DFT results

| formula | symmetry | system | method | remark | ω_max(Γ) [cm^-1] |
|---|---|---|---|---|---|
| AlInN2 | P-4m2 | - | SOGGA11 | without LO-TO splitting | 622 |
| In2Al2P3As | P-4m2 | - | DFT (PBEsol) | without LO-TO splitting | 413 |
| HfSSe | P3m1 | -2.4% biaxial (0001) strain at constant perpendicular cell length | rVV10 | without LO-TO splitting | 324 |
| Fe8Co2SnGe | I4/mmm | - | PET-OMat-S (machine-learned potential) | without LO-TO splitting | 286 |
| GdPdZn2Al | Imm2 | - | MACE-MPA-0 (machine-learned potential) | without LO-TO splitting | 229 |
| BaSeBr | Immm | - | DFT (PBEsol) | without LO-TO splitting | 272 |
| PbSnSSe | R3m | - | DFT (LDA) | without LO-TO splitting | 229 |
| C2INO | P-1 | at 8 gigapascals | rVV10 | without LO-TO splitting | 2178 |